Computed values

adsorbate-free amorphous InGaZnO4, etch step COF2(g) → COF (on 1 Ga and 1 O) + F (on 2 Zn), with the surface's O-Ga and In-O formed (COF2 breaking its C-F bond), 1.16 nm² slab model by r2SCAN+rVV10 (remark: one patch of a glass that a learned potential made; the saddle covers only a later part of the step) → scissile F–C bond length in the transition structure 1.46 Å